| compound | symmetry | functional | remark | mixing energy relative to EuCa6 and SrCa6 in the R-3 structure [meV/atom] |
|---|---|---|---|---|
| SrEuCa12 | R-3 | HSE06 hybrid DFT | doubtful: it includes the strain energy of another functional's geometry | 0.574 |